Simulation summary

Q: What does hybrid DFT (HSE06) give for LiFe2B2 (I4/mmm)?
A: The calculated energy gap is 0.00 eV.

Task: estimate the HSE12s result for rhombohedral Ga3 N2 Sb1 (R32, #155).
Answer: calculated energy gap 1.73 eV

Task: estimate the hybrid DFT (HSE06) result for orthorhombic Al1 Fe5 Ni6 (Immm, #71).
Answer: calculated energy gap 0.00 eV

Q: What does DFT-PBEsol give for GeC (R3m)?
A: The calculated energy gap is 1.95 eV.

Q: What does hybrid DFT (HSE06) give for trigonal I6 Mg1 Na1 Sb1 (P312, #149)?
A: The calculated energy gap is 2.95 eV.

Q: What does DFT (r2SCAN) give for InAl5N6 (P3m1) (-3% biaxial strain in the (0001) plane)?
A: The calculated energy gap is 1.51 eV.

Q: What does DFT (r2SCAN) give for cubic Ru7 V1 (Fm-3m, #225)?
A: The calculated energy gap is 0.00 eV.

Task: estimate the hybrid DFT (HSE06) result for wurtzite CdSe (P63mc, #186) (+2.25% shear deformation between [11-20] and [0001]).
Answer: calculated energy gap 1.50 eV
Experimentally, unstrained CdSe (P63mc) has a band gap of 1.7 eV (bulk).

Q: What does hybrid DFT (HSE06) give for rhombohedral Au1 Sb1 Sn1 (R-3m, #166)?
A: The calculated energy gap is 0.00 eV.

Task: estimate the PBEsol+DMFT result for tetragonal Co2 Ni5 Sn1 (I4/mmm, #139) (under an applied pressure of 5 GPa).
Answer: calculated energy gap 0.00 eV

Q: What does r²SCAN+rVV10 give for MoSiO2 (P3m1)?
A: The calculated energy gap is 0.00 eV.

Task: estimate the hybrid DFT (HSE06) result for monoclinic Ta2 Ti1 W8 (C2/m, #12).
Answer: calculated energy gap 0.00 eV

Q: What does B1WC give for triclinic Ag1 Hg2 In1 S2 Se2 (P1, #1)?
A: The calculated energy gap is 0.62 eV.

Q: What does DFT (r2SCAN) give for CaY2ZrO6 (R3) (+2.25% shear strain between [0001] and [11-20])?
A: The calculated energy gap is 5.16 eV.

Task: estimate the DFT-PBEsol result for trigonal Be2 Hg2 Se1 Te3 (P3m1, #156) (+1.6% biaxial strain parallel to (10-10)).
Answer: calculated energy gap 0.00 eV

Q: What does B1WC give for trigonal Bi1 Ge1 I6 Rb1 (P312, #149)?
A: The calculated energy gap is 3.19 eV.